* NbSi₄Ti (space group P1̄): vdW-DF (remark: doubtful: it includes the strain energy of another functional's geometry) energy of mixing from NbSi2 and TiSi2 in the Cmcm structure 3.301 meV/atom